First-principles data

C30H20OTe (space group P-1); TM; theoretical E_g: 1.41 eV